DFT results

hafnon (HfSiO4), copper at the hafnium position (Cu_Hf), charge -2, spin 1/2, about C2v symmetry, nucleus: Cu with 4 O at 2.06 to 2.11 Å, part of the defect and with the most spin | r2SCAN on HSE06 geometries (remark: transition-metal guests' couplings missed their lab check; much of the isotropic part may be the PAW potential's error; the orbital term is left out, and may be large) | isotropic hyperfine coupling constant a_iso for ⁶³Cu: -233 MHz
wurtzite ZnO, copper-indium pair (Cu_Zn–In_Zn), charge +1, spin 1/2, about C1 symmetry, nucleus: Cu with 4 O at 1.91 to 2.14 Å, part of the defect and with the most spin | r2SCAN on HSE06 geometries (remark: transition-metal guests' couplings missed their lab check; much of the isotropic part may be the PAW potential's error; the orbital term is left out, and may be large) | isotropic hyperfine coupling constant a_iso for ⁶³Cu: -190 MHz
m-HfO2, nitrogen-copper pair (N_O–Cu_i), charge -1, spin 1/2, on the O site with 4 Hf at a mean 2.20 Å, about C1 symmetry, nucleus: Cu with 3 O at 1.97 to 2.24 Å, 1 N at 2.11 Å and 6 Hf at 2.63 to 2.82 Å, part of the defect and with the most spin | DD-PBE0 on HSE06 geometries (remark: transition-metal guests' couplings missed their lab check; this charge is never the stable one) | isotropic hyperfine coupling constant a_iso for ⁶³Cu: 1668 MHz | anisotropic part (A∥ − A_iso)/2 of the ⁶³Cu hyperfine interaction: 47.0 MHz
hexagonal La2O3 in No. 164, copper at the lanthanum position (Cu_La), charge -1, spin 1/2, about Cs symmetry, nucleus: Cu with 4 O at 1.93 to 2.12 Å and 2 La at 3.20 Å, part of the defect and with the most spin | HSE06 (remark: transition-metal guests' couplings missed their lab check; much of the isotropic part may be the PAW potential's error; the orbital term is left out, and may be large) | isotropic hyperfine coupling constant a_iso for ⁶³Cu: -295 MHz